Simulation summary

Task: estimate the PBE0-D3(BJ) result for gaseous V(O)Et3.
Answer: d(V-O), centre to ligand 1.559 Å, d(V-C), centre to ligand 2.004 Å, partial charge on the central V from IAO population analysis 1.33 e and q_Bader(V), central atom 1.89 e

Q: What does ωB97M(2)//PBE0-D3(BJ) give for the gas-phase reaction Ni(C2Me2)(CO)3 → Ni(C2Me2)(CO)2 + CO (C2Me2: 2-butyne) (remark: this method missed its lab check)?
A: The bond dissociation enthalpy at 298 K is 83.8 kJ mol⁻¹.